DFT results

Calculations on a (100) slab of monoclinic AuPd5 (C2/m) (6.8 Å thick film) with DFT-HSE06 yield a density of states within about 0.2 eV of the Fermi level of 1.122 states/eV per atom. With DFT-HSE06, we obtain for trigonal N4Nb2WZr (P3m1) a density of states within about 0.2 eV of the Fermi level of 0.321 states/eV per atom. With DFT (LDA), we obtain for a (101) slab of tetragonal CaIr2Zn4 (I4/mmm) (12.3 Å thick film) a density of states within about 0.2 eV of the Fermi level of 0.538 states/eV per atom. Calculations on a (110) slab of tetragonal ordered Hf1.5Zr0.5Pd (P4mm) (4.6 Å thick film) with optB88-vdW yield a density of states within about 0.2 eV of the Fermi level of 1.130 states/eV per atom. With GAM, we obtain for tetragonal AsScY (P4/nmm) a density of states within about 0.2 eV of the Fermi level of 0.765 states/eV per atom. With HISS, we obtain for a (100) slab of tetragonal Fe4Si2Y (P4_2/mnm) (10.5 Å thick film) a density of states within about 0.2 eV of the Fermi level of 0.296 states/eV per atom, a spin polarisation near the Fermi level of 11.46 % and a largest spin moment on one atom of 3.120 μB. Calculations on a (110) slab of tetragonal GeMg4Rh5 (P4/mmm) (6.5 Å thick film) with DFT-r2SCAN yield a density of states within about 0.2 eV of the Fermi level of 0.740 states/eV per atom. Calculations on a (110) slab of cubic IrMnMoSi (F-43m) (6.3 Å thick film) with DFT-PBEsol (remark: doubtful) yield a density of states within about 0.2 eV of the Fermi level of 0.855 states/eV per atom, a spin polarisation near the Fermi level of 16.51 % and a largest spin moment on one atom of 2.994 μB. Calculations on hexagonal AuC2InTi4 (P-6m2) with DFT-PBEsol yield a density of states within about 0.2 eV of the Fermi level of 0.674 states/eV per atom, a shear modulus (Hill average) of 78.27 GPa, a Young's modulus (Hill average) of 201.0 GPa, an elastic constant C11 of 275.9 GPa, an elastic constant C12 of 112.8 GPa and an elastic constant C13 of 82.77 GPa. With r²SCAN+D3(BJ)-ATM, we obtain for the (110) surface of Sc3GaO (Cmcm) (12.7 Å film) a density of states within about 0.2 eV of the Fermi level of 0.751 states/eV per atom. Calculations on tetragonal As2PdZr (P4/nmm) with r²SCAN+SOC yield a density of states within about 0.2 eV of the Fermi level of 0.561 states/eV per atom. With DFT-r2SCAN, we obtain for a (100) film of Sc5SbSe5 (about 12 Å thick (on the ordered crystal's own axes), with In for the outermost Sc) a density of states within about 0.2 eV of the Fermi level of 0.159 states/eV per atom. With DFT-r2SCAN, we obtain for a (11-20) slab of trigonal NbNi2TiZn2 (P-3m1) (8.5 Å thick film) a density of states within about 0.2 eV of the Fermi level of 0.871 states/eV per atom. With SCAN+rVV10, we obtain for a (100) surface slab of NbPt (≈9-Å-thick layer) a density of states within about 0.2 eV of the Fermi level of 0.950 states/eV per atom. With OFR2, we obtain for β′-Cu4Ti a density of states within about 0.2 eV of the Fermi level of 0.503 states/eV per atom. With DFT-PBEsol, we obtain for a (001) surface slab of molybdenum (≈8-Å-thick layer) a density of states within about 0.2 eV of the Fermi level of 0.895 states/eV per atom. With DFT-r2SCAN, we obtain for a (001) slab of B1 plutonium monoantimonide (12.3 Å thick film) (remark: doubtful: the cell isn't fully relaxed) a density of states within about 0.2 eV of the Fermi level of 1.423 states/eV per atom, a spin polarisation near the Fermi level of 94.75 % and a largest spin moment on one atom of 4.996 μB. Calculations on a (11-20) slab of hexagonal N2PSnTi4 (P-6m2) (6.2 Å thick film) with DFT-r2SCAN yield a density of states within about 0.2 eV of the Fermi level of 0.508 states/eV per atom. Calculations on Mg2Ga (P63/mmc) with r²SCAN+D4 yield a density of states within about 0.2 eV of the Fermi level of 0.350 states/eV per atom. Calculations on a (100) slab of monoclinic C4TaV5 (C2/m) (12.3 Å thick film) with WC yield a density of states within about 0.2 eV of the Fermi level of 0.864 states/eV per atom. Calculations on monoclinic NbTa6 (C2/m) with HSE03 yield a density of states within about 0.2 eV of the Fermi level of 1.174 states/eV per atom. With vdW-DF-cx, we obtain for a (110) slab of cubic CuMgRhSn (F-43m) (11.1 Å thick film) a density of states within about 0.2 eV of the Fermi level of 0.431 states/eV per atom. Calculations on a (001) slab of tetragonal B4Co4La (P4_2/n) (3.8 Å thick film) with DFT-PBEsol yield a density of states within about 0.2 eV of the Fermi level of 0.725 states/eV per atom. With DFT-r2SCAN, we obtain for the (110) surface of MgPtAgGa (F-43m) (11.1 Å film) a density of states within about 0.2 eV of the Fermi level of 0.316 states/eV per atom. Calculations on a (0001) slab of rhombohedral AgAu2Zn4 (R-3m) (6.9 Å thick film) with HSE12s yield a density of states within about 0.2 eV of the Fermi level of 0.309 states/eV per atom. With DFT-PBEsol, we obtain for tetragonal Mo5Ta2 (I4/mmm) a density of states within about 0.2 eV of the Fermi level of 0.504 states/eV per atom. With DFT-r2SCAN, we obtain for a (10-10) slab of hexagonal Hf6PtSe2 (P-62m) (6.4 Å thick film) a density of states within about 0.2 eV of the Fermi level of 0.961 states/eV per atom. With HISS, we obtain for a (110) slab of face-centered cubic zirconium (11.0 Å thick film) a density of states within about 0.2 eV of the Fermi level of 0.958 states/eV per atom. Calculations on tetragonal N2SbU2 (I4/mmm) with DFT-HSE06 yield a density of states within about 0.2 eV of the Fermi level of 0.424 states/eV per atom, a spin polarisation near the Fermi level of 83.40 % and a largest spin moment on one atom of 1.303 μB. Calculations on a (001) slab of monoclinic As4Ca3Pd2 (C2/m) (16.1 Å thick film) with rMS-RPBEl yield a density of states within about 0.2 eV of the Fermi level of 0.436 states/eV per atom. Calculations on a (110) slab of tetragonal AgCu2Pt (P4/mmm) (3.9 Å thick film) with HISS (remark: doubtful) yield a density of states within about 0.2 eV of the Fermi level of 0.271 states/eV per atom. Calculations on a (001) slab of monoclinic S2Sc5 (C2/c) (9.3 Å thick film) with r²SCAN+D3(BJ)-ATM yield a density of states within about 0.2 eV of the Fermi level of 1.195 states/eV per atom.